First-principles data

- bare Ir(111), ordered monolayer of the carboxylic acid C13H26O2 (R-COOH → RCOO* + ½ H2, R = dodecyl), 5.24 molecules per nm², 1 per cell: rev-vdW-DF2 (remark: this kind of calculation missed its lab check) z_max(molecules) − z_max(uncoated surface), excluding H atoms 18.0 angstrom
- bare wurtzite ZnO(10-10), ordered monolayer of the phosphonic acid C6H6F9O3P (R-PO(OH)2 → RPO3H* + H*, R = 1H,1H,2H,2H-perfluorohexyl, H* on a surface anion), 1.99 molecules per nm², 1 per cell: rev-vdW-DF2 (remark: this kind of calculation missed its lab check) z_max(molecules) − z_max(uncoated surface), excluding H atoms 5.9 angstrom
- pristine (111) facet of Au, ordered monolayer of the sulfonic acid C8H18O3S (R-SO3H → RSO3* + ½ H2, R = octyl), 3.43 molecules per nm², 1 per cell: rev-vdW-DF2 (remark: this kind of calculation missed its lab check; without the herringbone reconstruction) z_max(molecules) − z_max(uncoated surface), excluding H atoms 9.6 angstrom
- bare (101) surface of anatase TiO₂, ordered monolayer of the phosphonic acid C7H9O3P (R-PO(OH)2 → RPO3H* + H*, R = benzyl, H* on a surface anion), 5.17 molecules per nm², 2 per cell: rev-vdW-DF2 (remark: this kind of calculation missed its lab check; protons moved, so the layer isn't quite the equation's product) z_max(molecules) − z_max(uncoated surface), excluding H atoms 7.8 angstrom